First-principles data

Within DFT-r2SCAN, the CdGe(SO$_4$)$_2$(001) surface (space group C2/m) (remark: may be polar) is found to have a γ$_{surf}$ of 1.2 J/m2. Within DFT-r2SCAN, the (151) surface of Cr5B6 (space group Cmmm) is found to have a γ$_{surf}$ of 2.8 J/m2. Within r2SCAN+U, the (100) surface of rhodium vanadate (RhVO$_4$) (space group I4$_1$md) is found to have a γ$_{surf}$ of 0.7 J/m2. Within DFT-r2SCAN, the MoPt2-type VPt$_2$(015) surface is found to have a γ$_{surf}$ of 2.2 J/m2. Within DFT-r2SCAN, the (100) surface of cobalt monophosphide (CoP) (space group Pbca) (NSP calculation) is found to have a γ$_{surf}$ of 0.9 J/m2. Within DFT-r2SCAN, the Na$_4$CaSc(PO$_4$)$_3$(01-12) surface (space group R3c) is found to have a γ$_{surf}$ of 0.7 J/m2. the monoclinic cupric oxide(10-1) surface was studied in r2SCAN+U+rVV10, where its γ$_{surf}$ equals 1.6 J/m2. the Hf$_2$TiWC$_4$(10-1) surface (space group P2/m) was studied in DFT-r2SCAN, where its γ$_{surf}$ equals 1.7 J/m2. the Ni$_3$RhSe$_8$(11-23) surface (space group R-3) was studied in DFT-r2SCAN, where its γ$_{surf}$ equals 0.6 J/m2. Within r2SCAN+rVV10, the (01-12) surface of Cd2SiO4 (space group R-3) (remark: perhaps lowered by a distortion) is found to have a γ$_{surf}$ of 1.0 J/m2. Within r2SCAN+rVV10, the Pt$_2$BP$_7$F$_{24}$(10-11) surface (space group R3m) is found to have a γ$_{surf}$ of 0.1 J/m2. The (001) surface of mercury(II) molybdate (HgMoO$_4$) (space group C2/c) was studied in r2SCAN+U, where its γ$_{surf}$ equals 0.5 J/m2. Within DFT-r2SCAN, the BiNb$_7$Mo$_4$O$_{32}$(100) surface (space group P1) (remark: may be polar) is found to have a γ$_{surf}$ of 0.7 J/m2. the Li$_2$HoYTe$_4$(11-20) surface (space group P3m1) was studied in r2SCAN+rVV10, where its γ$_{surf}$ equals 0.7 J/m2. the Ba$_3$Al$_{12}$S$_{20}$(30-1) surface (space group P2$_1$) was studied in DFT-r2SCAN, where its γ$_{surf}$ equals 0.6 J/m2. Within DFT-r2SCAN, the AuB$_6$N$_4$(0001) surface (space group P-3) is found to have a γ$_{surf}$ of 0.1 J/m2. the Nb$_7$As$_2$S$_{14}$(010) surface (space group P2$_1$) (another cut of the same face) was studied in DFT-r2SCAN, where its γ$_{surf}$ equals 0.2 J/m2. Within DFT-r2SCAN, the TiWFe$_2$Os$_2$Al$_2$(112) surface (space group I-42d) (NSP calculation) is found to have a γ$_{surf}$ of 3.5 J/m2. the Pt$_8$Al(310) surface (space group C2/m) was studied in DFT-r2SCAN, where its γ$_{surf}$ equals 1.9 J/m2. Within r2SCAN+rVV10, the wurtz-stannite Cu$_2$CdSiS$_4$(120) surface is found to have a γ$_{surf}$ of 0.5 J/m2. Within DFT-r2SCAN, the (0001) surface of Zr11C10O2 (space group P-3m1) is found to have a γ$_{surf}$ of 0.3 J/m2. Within DFT-r2SCAN, the Mn$_3$Co(110) surface (space group P4/mmm) is found to have a γ$_{surf}$ of 1.9 J/m2. the TaOsIr(013) surface (space group Pnma) was studied in DFT-r2SCAN, where its γ$_{surf}$ equals 2.6 J/m2. the ordered AlSb$_{0.75}$As$_{0.25}$(310) surface (space group P-43m) was studied in r2SCAN+rVV10, where its γ$_{surf}$ equals 0.9 J/m2.